DFT results

GGA-PBEsol run on covellite CuS (space group P63/mmc), (0001) surface, 22.0 Å film finished: computed bandgap energy = 0.00 eV
PET-OMat-S (machine-learned potential) run on AuCd (space group R-3m), (11-20) surface, 7.5 Å film finished: surface formation energy = 0.56 J/m2
PBE+D3 run on Ca3La3Pb2 (space group No. 166), neutral v(Pb) (site 2 of 2), 32-atom cell, from the pure elements (remark: doubtful: it includes the strain energy of another functional's geometry) finished: formation enthalpy = 3.47 eV
r2SCAN meta-GGA run on Ge2AsP, Si substituting for As (site 3 of 3) in a sheet, 16.7% Si finished: net magnetic moment of the simulation cell (spin only) = 1 Bohr magnetons, largest on-site spin moment = 0.228 Bohr magnetons